Calculated properties

r2SCAN gives Cu3AsSeS3(010) (Cm, monoclinic) (remark: on (010), C next to Cu, H to S) a barrier to splitting adsorbed CH4 in r2SCAN of 2.27 eV, a barrier to splitting gaseous CH4 in r2SCAN of 2.11 eV, an energy of CH4's fragments side by side in r2SCAN of 1.25 eV and a transition-state energy for splitting CH4 in r2SCAN of 2.11 eV. r2SCAN gives C49 titanium disilicide(131) (Cmcm, orthorhombic) (remark: on (131), C next to Ti, H to Si and Ti) a barrier to splitting adsorbed CH4 in r2SCAN of 1.10 eV, a barrier to splitting gaseous CH4 in r2SCAN of 0.95 eV and a transition-state energy for splitting CH4 in r2SCAN of 0.95 eV. r2SCAN gives Cu3PdLa3(001) (Imm2, orthorhombic) (remark: on the second side of (001), C next to La, H to Cu and La) a barrier to splitting adsorbed CH4 in r2SCAN of 0.88 eV, a barrier to splitting gaseous CH4 in r2SCAN of 0.74 eV, an energy of CH4's fragments side by side in r2SCAN of -0.44 eV and a transition-state energy for splitting CH4 in r2SCAN of 0.74 eV. r2SCAN gives the (100) surface of Ba6In7O16 (I-43d) (remark: on the BaO2 side of (100), nearest to O) a barrier to splitting adsorbed CH4 in r2SCAN of 0.90 eV, a barrier to splitting gaseous CH4 in r2SCAN of 0.665 eV and a transition-state energy for splitting CH4 in r2SCAN of 0.66 eV. r2SCAN gives the (010) surface of Li4Co3Ti3Nb2O16 (Cm) (remark: on the second side of (010), C next to Co, H to Co and O) a barrier to splitting adsorbed CH4 in r2SCAN of 1.30 eV, a barrier to splitting gaseous CH4 in r2SCAN of 1.085 eV and a transition-state energy for splitting CH4 in r2SCAN of 1.08 eV. r2SCAN gives SnCoSc(101) (Pnma, orthorhombic) (remark: on (101), C next to Co and Sc, H to Co) a barrier to splitting adsorbed CH4 in r2SCAN of 0.73 eV, a barrier to splitting gaseous CH4 in r2SCAN of 0.506 eV and a transition-state energy for splitting CH4 in r2SCAN of 0.51 eV. r2SCAN predicts that Ga8CoSm2(001) (P4/mmm, tetragonal) (remark: on the SmGa side of (001), C next to Sm, H to Ga and Sm) has a barrier to splitting adsorbed CH4 in r2SCAN of 1.72 eV, a barrier to splitting gaseous CH4 in r2SCAN of 1.572 eV, an energy of CH4's fragments side by side in r2SCAN of 0.79 eV and a transition-state energy for splitting CH4 in r2SCAN of 1.57 eV. r2SCAN predicts that wurtzite-stannite copper cadmium germanium sulfide(010) (remark: on (010), C next to Cu, H to Cu and S) has a barrier to splitting adsorbed CH4 in r2SCAN of 2.37 eV, a barrier to splitting gaseous CH4 in r2SCAN of 2.27 eV, an energy of CH4's fragments side by side in r2SCAN of 2.25 eV and a transition-state energy for splitting CH4 in r2SCAN of 2.27 eV. r2SCAN gives Zr4HfN5(001) (I4/m, tetragonal) (remark: on (001), C next to Hf, H to Hf and N) a barrier to splitting adsorbed CH4 in r2SCAN of 1.29 eV, a barrier to splitting gaseous CH4 in r2SCAN of 1.143 eV and a transition-state energy for splitting CH4 in r2SCAN of 1.14 eV. r2SCAN predicts that Ga4PtSm(112) (Cmcm, orthorhombic) (remark: on (112), next to Pt) has a barrier to splitting adsorbed CH4 in r2SCAN of 1.49 eV, a barrier to splitting gaseous CH4 in r2SCAN of 1.254 eV and a transition-state energy for splitting CH4 in r2SCAN of 1.25 eV. r2SCAN gives the (001) surface of Sr3AlAs3 (Cmce) (remark: on (001), C next to Sr, H to As and Sr) a barrier to splitting adsorbed CH4 in r2SCAN of 1.52 eV, a barrier to splitting gaseous CH4 in r2SCAN of 1.362 eV, an energy of CH4's fragments side by side in r2SCAN of 1.34 eV and a transition-state energy for splitting CH4 in r2SCAN of 1.36 eV. r2SCAN gives NiTa(0001) (R-3m, rhombohedral) (remark: on the TaNi side of (0001), C next to Ta, H to Ni and Ta) a barrier to splitting adsorbed CH4 in r2SCAN of 0.59 eV, a barrier to splitting gaseous CH4 in r2SCAN of 0.333 eV, an energy of CH4's fragments side by side in r2SCAN of -0.67 eV and a transition-state energy for splitting CH4 in r2SCAN of 0.33 eV. r2SCAN gives the (010) surface of Cu2CdGeTe3S (Cm) (remark: on (010), next to Cu) a barrier to splitting adsorbed CH4 in r2SCAN of 1.78 eV, a barrier to splitting gaseous CH4 in r2SCAN of 1.646 eV and a transition-state energy for splitting CH4 in r2SCAN of 1.65 eV. r2SCAN predicts that InHgY(10-12) (P63mc, hexagonal) (remark: on the In side of (10−12), C next to Y, H to Hg and Y) has a barrier to splitting adsorbed CH4 in r2SCAN of 1.16 eV, a barrier to splitting gaseous CH4 in r2SCAN of 0.889 eV and a transition-state energy for splitting CH4 in r2SCAN of 0.89 eV. r2SCAN predicts that the (111) surface of La3IrCd3 (Fd-3m) (remark: on the LaCd side of (111), C next to La, H to Ir and La) has a barrier to splitting adsorbed CH4 in r2SCAN of 1.08 eV, a barrier to splitting gaseous CH4 in r2SCAN of 0.902 eV, an energy of CH4's fragments side by side in r2SCAN of 0.01 eV and a transition-state energy for splitting CH4 in r2SCAN of 0.90 eV. r2SCAN predicts that BiNi6Y12(110) (Im-3, cubic) (remark: on (110), C next to Y, H to Ni and Y) has a barrier to splitting adsorbed CH4 in r2SCAN of 0.75 eV, a barrier to splitting gaseous CH4 in r2SCAN of 0.56 eV, an energy of CH4's fragments side by side in r2SCAN of -1.30 eV and a transition-state energy for splitting CH4 in r2SCAN of 0.56 eV.